With PBEsol ΔSCF on r²SCAN geometries, we obtain for Al on Si's site next to C on O's site in alpha-quartz SiO2 (space group P3221) (charge +1, atom: Al with 3 O at 1.67 to 1.93 Å and 1 C at 2.00 Å, part of the defect) (remark: such values missed their lab check, which had only other elements) an Al 2p BE shift referenced to the aluminum-on-silicon defect with charge -1 of 2.61 eV.
Calculations on the gas-phase reaction SiCl(CH3)3 + Si(OH)(OSiH3)3 → Si(OH)(CH3)3 + SiCl(OSiH3)3 (second reactant: a molecular model of a lone silanol; surface modeled: silica) with transition-state theory with Eckart tunneling on ωB97M-V//ωB97X-D3(BJ) (remark: not checked against measurements; a lower saddle may exist) yield a log₁₀ reaction probability per collision (100 °C, high-pressure limit) of -21.1, a log₁₀ reaction probability per collision (200 °C, high-pressure limit) of -18.3, a log₁₀ reaction probability per collision (300 °C, high-pressure limit) of -16.5 and a log₁₀ reaction probability per collision (400 °C, high-pressure limit) of -15.1.
With ωB97M-V//ωB97X-D3(BJ), we obtain for the gas-phase dissociation SnEt2Cl2 → SnEt2Cl + Cl (remark: not checked against measurements) a D_0 of 4.08 eV.
With RPBE + transition-state theory with r²SCAN vibrations, we obtain for rhombohedral Al5Mo (space group R-3c) (0.2 at% Mo above stoichiometry) (remark: the same calculation in r2SCAN missed its lab check on diffusion in compounds; a lower path may exist) an Ea of Al net-transport diffusivity (not tracer) at 300 °C, ∥ c of 1.01 eV, a log10 of the mass-transport (non-tracer) diffusion coefficient of Al along the c axis in cm²/s at 100 °C of -16.1, a log10 of the mass-transport (non-tracer) diffusion coefficient of Al along the c axis in cm²/s at 300 °C of -11.3 and a log10 of the mass-transport (non-tracer) diffusion coefficient of Al along the c axis in cm²/s at 400 °C of -10.0.
Calculations on the gas-phase dissociative ionization e⁻ + Mo(NtBu)H → MoH + NtBu⁺ (rearranged) + 2 e⁻ with ωB97M-V//ωB97X-D3(BJ) (remark: not checked against measurements; unsure, as CCSD(T) disagrees) yield a thermochemical threshold at 0 K of 9.98 eV.
Calculations on Hf0.5Zr0.5O2 (polar orthorhombic Pca2₁) doped with La on 6.25% of the cation sublattice and charge-balanced by vacancies on 1.56% of O sites ((111) film, equibiaxial strain +2%, one SQS realization (Hf15Zr15La2O63), lowest unconstrained path found for polarization switching in 32 f.u.) with HSE06 on r²SCAN+rVV10 geometries yield a calculated electronic band gap (at the transition state) of 5.22 eV.
Calculations on one CO molecule in organosilicate glass (SiCOH) with CH3/Si = 1/3 (Si30C10O55H30 model) (diffusion bottleneck in a single cell, its center 1.69 Å from the closest atom of the guest-free glass, closest contact d(O–H) = 2.41 Å) with r²SCAN on r²SCAN+rVV10 geometries (remark: not checked against measurements; the glass is a bond-switching model; a lower site may be missing) yield a diffusion activation energy ED (maximum along the most favourable pathway through the glass, measured from the most stable site) of 0.72 eV.
Calculations on the gas-phase dissociative ionization e⁻ + MoCp2H → MoCpH + Cp⁺ + 2 e⁻ with ωB97M-V//ωB97X-D3(BJ) (remark: not checked against measurements; a ground state's spin is unsure) yield a thermochemical threshold at 0 K of 13.25 eV.
Calculations on Ir(111)-supported Pt4 cluster (energetically preferred 3D or upright adsorption geometry) with r²SCAN+rVV10 yield a minimum intra-cluster Pt-Pt bond length of 2.51 Å, a d_min(Ir_surf) of 2.53 Å, a cluster charge by Bader (QTAIM) partitioning of -0.42 e, a total Hirshfeld spin moment of the cluster of 0.0 Bohr magnetons and a cluster/support interaction energy with the isolated cluster kept at its adsorbed geometry (positive for attraction) of 11.80 eV.
Calculations on Ti(NH3)Br4* → TiBr4* + NH3* on N/Ti-terminated TiN(100) with rev-vdW-DF2 (remark: this method missed its lab check; only an estimate, as no saddle converged) yield a forward barrier Ea,fwd, referenced to the adsorbed reactant of 0.80 eV.
Calculations on V_C near the interface of SiO2 on the polar faces of 4H-SiC (within the 4H-SiC layer, 3.8 Å from its Si-polar (0001) face adjoining SiO2 at interface 1, site bonded to 4 Si) with hybrid DFT (HSE06) (remark: one site in one model; this method missed its lab check) yield an effective electron correlation energy, U_eff, of the defect in charge state +1 of 0.20 eV, an effective electron correlation energy, U_eff, of the defect in charge state 0 of 0.99 eV and an effective electron correlation energy, U_eff, of the defect in charge state -1 of 0.04 eV.
With vdW-DF2, we obtain for NO(ads) on clean Rh(111) (1.01 intact molecules per nm²) (remark: the same calculation in r2SCAN+rVV10 missed its lab check) an adsorption energy (negative if bound) of -2.03 eV.
With hybrid DFT (HSE06), we obtain for interstitial O in a stack of amorphous SiO2 sandwiched between Ru(0001) electrodes, with an excess of 1.1 O per nm² (N = 10.5×10¹³ cm⁻², 1.2 Å from the electrode's outermost plane at interface 1) (remark: one site in one model; run without spin) a defect-to-electrode electron transfer (Bader charge analysis) of -0.92 and a Q_Bader(O) of -0.94 e.
Calculations on substitutional Ca on the Al site at the 180° domain wall lying in the (21-30) plane of wurtzite AlN (IDB* model, kink interval 2½ cells, step mechanism: kink motion, charge: -1, wall area per defect: 82 Å²) with LDA on r²SCAN+rVV10 geometries (remark: not checked against measurements; uncorrected for its images' field, which can attract the wall) yield an energy of attraction between the defect and the domain wall (negative if they repel) of 0.152 eV and an absolute difference in defect energy between the two domains of 0.000 eV.
With optB88-vdW//r²SCAN+rVV10, we obtain for the reaction APTES → Si(OEt)2(C3H8N)* + OEt* (APTES = (3-aminopropyl)triethoxysilane) on pristine W(110) (surface cell area 1.13 nm²) (remark: not checked against measurements) an energy change from isolated reactants to adsorbed products, surface annealed of -3.63 eV.
Calculations on the product complex of the gas-phase ligand exchange MoO2F2 + AlI3 → MoO2FI + AlFI2 (singlet) with PBE0-D3(BJ)//ωB97X-D3(BJ) (remark: not checked against measurements) yield a H(298 K) − ΣH(free reactants, 298 K) of -132.5 kJ/mol.
With transition-state theory on optB88-vdW//r²SCAN+rVV10, we obtain for tricarbonyl(trimethylenemethane)ruthenium adsorbed on a full inhibitor layer of (dimethylamino)trimethylsilane (bound by SiMe3(NMe2) + H* → SiC3H9* + C2H7N; 3.4 per nm²) on non-crystalline InGaZnO4 with 6.9 surface OH groups per square nanometer (1.16 nm² supercell, gas pressure 10 Pa) (remark: not checked against measurements; one patch of a glass that a learned potential made; the slab has a lower form; with estimated vibrations) a log10 of the fractional coverage of physisorbed or chemisorbed intact molecules in equilibrium with the gas at 250 °C, not counting reactions of -9.1.
With RPBE//rev-vdW-DF2, we obtain for Ir(cyclo[C(CHCH3)CHCHCHCH]) adsorbed on Si-terminated IrSi(011) (axes b < a < c) (remark: the same calculation in rev-vdW-DF2 missed its lab check) a formation energy, ΔE_form, using solid Ir, CH4 gas and H2 gas as references of 7.65 eV.
Calculations on Ba-substituted perovskite SrTiO3 (3 Ba on Sr sites per 8 formula units) (one quasi-random cell, stress-free, space group Cm, pseudocubic axes a ≤ b ≤ c, single domain at 0 K and fixed strain) with DFT (LDA) (remark: the same calculation in r2SCAN+rVV10 missed its lab check; seems to include a switch that may be irreversible; the cell is polar, so this may be a frozen ferroelectric's response; omits the quantum motion that keeps real SrTiO3 non-polar) yield a ΔD/(ε0 ΔE) along a between E = ±1 MV/cm of 240, an induced polarization P_ind (1 MV/cm, E ∥ a, stiffer sense) of 11.65 μC/cm2, a dielectric energy density under 1 MV/cm applied in the less polarizable sense along a of 4.52 J/cm³, an induced polarization along the a axis at 1 MV/cm for the softer field polarity of 30.62 μC/cm2 and a stored energy density at 1 MV/cm along a (softer field polarity) of 5.51 J/cm³.
With B3LYP-D4/C-PCM with 12 explicit outer waters, we obtain for the monoanion [Ti(C6H5O7)(OH)2(H2O)]⁻ in water solution (octahedral, singlet, ligand bound by 1 alcohol O and 2 carboxyl O, protonated at carboxyl O; ligand, in any protonation state: citrate) a mean bond length from Ti to the ligand's alcohol O of 1.879 Å, a mean Ti–O_carboxyl distance of 2.116 Å, a mean Ti–OH bond distance of 1.844 Å, an average titanium–water bond length of 2.087 Å, a number of H-bonds donated to outer-shell waters of 3 and a number of solute–outer water hydrogen bonds with the solute as acceptor of 7.
Calculations on the entrance-channel complex of the gas-phase Ru(CO)3 + CH4 → RuH(CH3)(CO)3 oxidative addition (total electron spin 0) with r²SCAN-D4//ωB97X-D3(BJ) (remark: not checked against measurements) yield a H(298 K) − ΣH(free reactants, 298 K) of -53.3 kJ/mol.
With r²SCAN+rVV10 on rescaled PBEsol geometries, we obtain for the [1-10]-oriented step edge on the (110) face of cubic nickel monoaluminide (NiAl) (space group Pm-3m) (unreconstructed single-layer step, vicinal (2 2 -1) surface, terrace width 5.7 Å, most stable edge termination in PBEsol at mid-range chemical potentials, lowest-coordinated atom 7-fold Al, excess of 0.5 Al atoms per period relative to bulk plus terraces) (remark: this method missed its lab check) a step energy per repeat unit at the midpoint of the pure-element chemical potential limits of 521 meV, an E_step per unit length (μ midway between the pure-element limits) of 129.0 meV/Å, a step formation energy per period in the Ni-rich limit (μ_Ni of pure Ni) of 866 meV and a step formation energy per period in the Al-rich limit (μ_Al of pure Al) of 177 meV.
Calculations on the H-transfer step from adsorbed CH3CHC to the Ru(10-11) surface, CH3CHC* → CH2CHC* + H* with harmonic transition-state theory on rev-vdW-DF2 (remark: this method missed its lab check on barriers) yield a log10 of the forward rate constant in s⁻¹ at 200 °C of 10.7, a log10 of the forward rate constant in s⁻¹ at 300 °C of 11.0, a log10 of the forward rate constant in s⁻¹ at 400 °C of 11.2 and a log10 of the site-normalized backward rate constant in s⁻¹ at unit coverages, 300 °C of 6.6.
With HSE06 on r²SCAN geometries, we obtain for an O atom (bonded to 2 Ga and 2 Zn; 2.93 Å from the defect) at interstitial H (charge -1; as a hydroxyl; nearest metals Ga at 2.3 Å, Zn at 2.5 Å, Ga at 2.6 Å, In at 2.8 Å and In at 2.8 Å) in a-InGaZnO (In:Ga:Zn = 3:2:1) (remark: such values missed their lab check; a learned potential made the glass; metals trap two of the electrons, and in HSE06 such forms are almost never as stable as charge +1; includes a lasting rearrangement of the glass) a ¹⁷O quadrupole coupling constant (C_Q) of 2.64 MHz.
With DFT (r2SCAN), we obtain for a complex of an arsenic dopant on a silicon site and a native carbon interstitial in 4H-silicon carbide (4H, q = -1, Si site (4 × C at 1.89–1.90 Å)) (remark: such values missed their lab check; the frozen core may make Si's shifts 10 to 20% too large) a mean initial-state Si 2p binding energy shift of 2 atoms at 3.6 Å from the defect centre, relative to the pristine crystal of -0.29 eV.
With PBE0-D3(BJ), we obtain for gaseous RhCp(CO)(NMe3) a r_min(Rh–C), centre to ligand of 1.804 Å, a d_max(Rh-C), center to ligand of 2.318 Å, a Rh-N bond length (central atom to ligand) of 2.171 Å, an intrinsic atomic orbital charge on the central Rh of 0.46 e and a q(Rh) of the central atom from Bader analysis of 0.43 e.
Calculations on the gas-phase reaction Ge(iBu)Cl3 → GeHCl3 + Me2C=CH2 with PBE0-D3(BJ) (remark: not checked against measurements) yield a ΔH^‡(298 K), single step of 290.5 kJ/mol and a single-step entropy of activation, ΔS‡, at 298 K and 1 bar of -14 J/(mol K).
Calculations on a Zn atom (bonded to 4 O; 3.55 Å from the defect) at an O vacancy (charge 0; the missing O was bonded to 2 In and 2 Zn; nearest metals Zn at 1.7 Å, In at 1.8 Å, In at 2.1 Å, Zn at 2.9 Å and Zn at 3.5 Å) in amorphous oxide of In and Zn in the atomic ratio 1:2 with HSE06 on r²SCAN geometries (remark: such values missed their lab check; a learned potential made the glass; it may ionize in a larger cell) yield a QCC C_Q for Zn-67 of 27.7 MHz.
Calculations on an O atom (of a hydroxyl; neighbours Ga at 1.91 Å (which has 5 O), Zn at 2.02 Å (4 O); H at 0.989 Å; 0.99 Å from the defect) at interstitial H (charge -1; as a hydroxyl; nearest metals Zn at 2.3 Å, Ga at 2.4 Å, Zn at 2.7 Å, In at 2.8 Å and Ga at 2.8 Å) in amorphous In-Ga-Zn oxide (In:Ga:Zn = 3:1:2) with HSE06 on r²SCAN geometries (remark: such values missed their lab check; a learned potential made the glass; it may ionize in a larger cell; metals trap two of the electrons, and in HSE06 such forms are almost never as stable as charge +1; includes a lasting rearrangement of the glass) yield a ¹⁷O quadrupole coupling constant (C_Q) of -4.95 MHz and an asymmetry parameter of the nuclear quadrupole interaction of 0.28.
Calculations on the gas-phase dissociative ionization e⁻ + CoMe(CO)4 → Co(CO)4⁺ + CH3 + 2 e⁻ with r²SCAN-D4//ωB97X-D3(BJ) (remark: not checked against measurements; the double hybrid and the other functionals disagree; a ground state's spin is unsure) yield a thermochemical threshold at 0 K of 9.77 eV.
With DFT (r2SCAN), we obtain for self-diffusion of Au along the fcc Au Σ9[1-10](221) STGB (remark: this method missed its lab check) an energy of formation of an Au vacancy of 0.37 eV and an Au self-interstitial formation energy of 0.77 eV.
With CCSD(T)//ωB97X-D3(BJ), we obtain for non-resonant production of the fragment ion pair Ru⁺ + NH2⁻ by electron impact on gaseous Ru(NH2) (remark: not checked against measurements; an atom's spin-orbit lowering may be too small) a thermochemical threshold at 0 K of 9.14 eV.